Calculated properties

diffusion of Ga through the fcc Rh lattice; RPBE (remark: the same calculation in r2SCAN missed its lab check); activation energy including any defect formation: 3.13 eV